First-principles data

At the DFT-r2SCAN level, orthorhombic Sr$_3$Ag$_2$In$_9$ (Immm, No. 71) shows a theoretical density of 6.78 g cm⁻³, an E$_{hull}$ (compound itself excluded from the hull) of 2 meV atom⁻¹, an atomization energy per atom of 2.77 eV atom⁻¹ and a density of states at the Fermi energy of 0.24 per eV per atom.